Computed values

- Al(CH<sub>3</sub>)F<sub>2</sub>* → Al(CH<sub>3</sub>)F* + F* on Al/Co-terminated CoAl(110): rev-vdW-DF2 Al-F distance in the transition state (breaking bond) 2.68 Å, magnitude of the transition state's imaginary frequency (rigid slab) 122 cm-1, net Bader charge on the adsorbate in the transition state -0.45 e, zero-point correction to the forward barrier -0.02 eV
- the reaction Al(C2H5)F2* → Al(C2H5)F* + F* on Al/Ir-terminated IrAl(110): rev-vdW-DF2 Al-F distance in the transition state (breaking bond) 3.01 Å, magnitude of the transition state's imaginary frequency (rigid slab) 87 cm-1, net Bader charge on the adsorbate in the transition state -0.38 e, zero-point correction to the forward barrier -0.03 eV
- dissociation of adsorbed AlHF into adsorbed AlH and F on Ir(111): rev-vdW-DF2 Al-F distance in the transition state (breaking bond) 2.85 Å, magnitude of the transition state's imaginary frequency (rigid slab) 17 cm-1, net Bader charge on the adsorbate in the transition state 0.67 e, zero-point correction to the forward barrier -0.03 eV